Computed values

DFT (r2SCAN) predicts that BeCuGaSe3 in Cc (+1% biaxial strain in the (001) plane, other dimensions held) has an energy relative to the unstrained cell of 2.152 meV/atom and a mean in-plane stress, positive in tension of 1.730 GPa.

SCAN+rVV10 predicts that Fe3Al in Fm-3m (-2% biaxial strain in the (111) plane) (remark: doubtful) has an energy relative to the unstrained cell of 8.102 meV/atom and a mean in-plane stress, positive in tension of -7.305 GPa.

DFT-PBEsol predicts that CrMo₂N₂Nb in P4mm, tetragonal (+3% biaxial strain in the (001) plane) has an energy relative to the unstrained cell of 30.52 meV/atom and a mean in-plane stress, positive in tension of 13.18 GPa.

r2SCAN+D3(BJ) predicts that Pt₄S₃Se₇Sn in P3m1, trigonal (-0.75% biaxial strain in the (0001) plane) has an energy relative to the unstrained cell of 1.327 meV/atom and a mean in-plane stress, positive in tension of -1.355 GPa.

PET-OMat-S (machine-learned potential) gives ordered Hf₂In₀.₅Ga₀.₅ in Cmmm, orthorhombic (+2.4% uniaxial strain along [010], other dimensions held) an energy relative to the unstrained cell of 4.715 meV/atom and a uniaxial stress, positive in tension of 2.902 GPa.

PET-OMAD-S (machine-learned potential) gives Ag₂HgS₃SiTe in Cm, monoclinic (+2% biaxial strain in the (010) plane, other dimensions held) an energy relative to the unstrained cell of 6.954 meV/atom and a mean in-plane stress, positive in tension of 2.293 GPa.

DFT-PBEsol gives InGaAs2 in P3m1 (+1.6% biaxial strain in the (10-10) plane) an energy relative to the unstrained cell of 4.483 meV/atom and a mean in-plane stress, positive in tension of 1.842 GPa.

r2SCAN+rVV10+SOC predicts that C12H4I4O2S4 in P-1 (+0.5% biaxial strain in the (100) plane) has an energy relative to the unstrained cell of 0.076 meV/atom and a mean in-plane stress, positive in tension of 0.143 GPa.

SevenNet-0 (machine-learned potential) gives Co₂Fe₅Pd in I-4m2, tetragonal (+1.5% biaxial strain in the (001) plane) (remark: doubtful: it relaxed to a cell whose proportions differ from the given one's by over 8%) an energy relative to the unstrained cell of 2.458 meV/atom and a mean in-plane stress, positive in tension of 2.349 GPa.

DFT (r2SCAN) gives Ca₂Sb₂Zn in C2/m, monoclinic (+2% biaxial strain in the (010) plane) an energy relative to the unstrained cell of 5.618 meV/atom and a mean in-plane stress, positive in tension of 1.631 GPa.

MACE-MPA-0 (machine-learned potential) predicts that DyPtSb in I-4m2, tetragonal (+2% uniaxial strain along [001]) has an energy relative to the unstrained cell of 3.486 meV/atom and a uniaxial stress, positive in tension of 2.320 GPa.

MACE-MPA-0 (machine-learned potential) gives WMoC in Pca21 (+1.6% uniaxial strain along [001]) an energy relative to the unstrained cell of 3.160 meV/atom and a uniaxial stress, positive in tension of 5.015 GPa.

EAM (force field) gives Al₄Co₅Ti₃ in Pmm2, orthorhombic (+1.5% biaxial strain in the (010) plane) (remark: doubtful: it relaxed to a cell whose proportions differ from the given one's by over 8%) an energy relative to the unstrained cell of 3.353 meV/atom and a mean in-plane stress, positive in tension of 2.302 GPa.

DFT-PBEsol gives Cd3SSe2 in P3m1 (+1.2% uniaxial strain along [0001]) an energy relative to the unstrained cell of 0.684 meV/atom and a uniaxial stress, positive in tension of 0.758 GPa.

MACE-MPA-0 (machine-learned potential) predicts that BaCaTaNbO6 in F-43m (+3% uniaxial strain along [001]) has an energy relative to the unstrained cell of 9.871 meV/atom and a uniaxial stress, positive in tension of 7.383 GPa.

r2SCAN+D3(BJ) predicts that H₃LiO₂ in C2/m, monoclinic (-0.75% biaxial strain in the (001) plane) has an energy relative to the unstrained cell of 0.414 meV/atom and a mean in-plane stress, positive in tension of -0.545 GPa.

Stillinger-Weber (force field) gives Cd₂S₂TeZn in P3m1, trigonal (-0.75% uniaxial strain along [1-100]) an energy relative to the unstrained cell of 0.416 meV/atom and a uniaxial stress, positive in tension of -0.701 GPa.

r2SCAN+D3(BJ) gives Au₂ClF₃ in C2, monoclinic (+3.6% shear strain between [001] and [010]) an energy relative to the unstrained cell of -0.756 meV/atom and a shear stress of -0.079 GPa.

SevenNet-l3i5 (machine-learned potential) gives Rb3SbF6 in R3 (+1% biaxial strain in the (0001) plane) an energy relative to the unstrained cell of 0.703 meV/atom and a mean in-plane stress, positive in tension of 0.508 GPa.

mBEEF predicts that L12 Pd₃Ti in Pm-3m, cubic (+1.2% biaxial strain in the (111) plane) has an energy relative to the unstrained cell of 4.692 meV/atom and a mean in-plane stress, positive in tension of 4.514 GPa.

GFN1-xTB (tight binding) gives zinc-blende SiGe in F-43m (-1.2% uniaxial strain along [001]) an energy relative to the unstrained cell of 0.810 meV/atom and a uniaxial stress, positive in tension of -0.907 GPa.

EAM (force field) predicts that ZrCo5 in F-43m (-3.6% uniaxial strain along [111]) has an energy relative to the unstrained cell of 10.97 meV/atom and a uniaxial stress, positive in tension of -7.813 GPa.

PET-OMat-S (machine-learned potential) gives C₂Nb₂SiTa₂ in R3m, rhombohedral (+2.4% biaxial strain in the (0001) plane) an energy relative to the unstrained cell of 12.28 meV/atom and a mean in-plane stress, positive in tension of 5.651 GPa.

DFT (r2SCAN) gives CdInLiSe₃ in Cm, monoclinic (+2% biaxial strain in the (010) plane) an energy relative to the unstrained cell of 4.439 meV/atom and a mean in-plane stress, positive in tension of 1.294 GPa.

rev-vdW-DF2 predicts that BiAs2InSe2Te4 in Pm (+1.5% biaxial strain in the (001) plane) has an energy relative to the unstrained cell of 2.556 meV/atom and a mean in-plane stress, positive in tension of 0.939 GPa.

DFT-PBEsol gives Hg₄Mg₃Se₂Te₅ in R3m, rhombohedral (+1.6% uniaxial strain along [0001], other dimensions held) an energy relative to the unstrained cell of 1.592 meV/atom and a uniaxial stress, positive in tension of 1.006 GPa.

PET-MAD-S 1.6 (machine-learned potential) predicts that hexaindium heptasulfide (In₆S₇) in P2₁/m, monoclinic (+1.6% uniaxial strain along [010]) has an energy relative to the unstrained cell of 1.394 meV/atom and a uniaxial stress, positive in tension of 1.174 GPa.

PET-OMat-S (machine-learned potential) gives NaZn4As3 in R-3m (+0.8% uniaxial strain along [11-20]) an energy relative to the unstrained cell of 0.304 meV/atom and a uniaxial stress, positive in tension of 0.553 GPa.

PET-OMat-S (machine-learned potential) predicts that Au3Mg4 in I4/mmm (+1.2% biaxial strain in the (110) plane) has an energy relative to the unstrained cell of 2.235 meV/atom and a mean in-plane stress, positive in tension of 1.535 GPa.

DFT-PBEsol gives ordered Zr₀.₅Ti₂.₅S₄ in Cmmm, orthorhombic (+3% uniaxial strain along [001], other dimensions held) (remark: doubtful) an energy relative to the unstrained cell of 8.955 meV/atom.

DFT-PBEsol predicts that ordered SrTe₀.₇₅S₀.₂₅ in Pm-3m, cubic (+1% uniaxial strain along [001]) has an energy relative to the unstrained cell of 0.865 meV/atom and a uniaxial stress, positive in tension of 0.839 GPa.

DFT (r2SCAN) predicts that CuGa₂PtSr in P4/nmm, tetragonal (+1.5% biaxial strain in the (001) plane, other dimensions held) has an energy relative to the unstrained cell of 4.962 meV/atom and a mean in-plane stress, positive in tension of 2.598 GPa.